Formula & Symmetry & Case & Theory & Remark & Isotropic ¹³⁹La hyperfine coupling a [MHz] & Axial ¹³⁹La hyperfine coupling b (A∥ = a + 2b) [MHz] \\
\hline
hexagonal lanthanum oxide & P$\bar{3}$m1 & pair made of an Al substitutional on La and the H interstitial, charge 0, spin 1/2, about C1 symmetry, nucleus: La with 7 O at 2.33 to 2.76 Å, 6.75 Å from the atom with the most spin & HSE06 & this charge is never the stable one; the cell is far too small for this state; the isotropic part lacks core polarization & 21.2 & -0.37 \\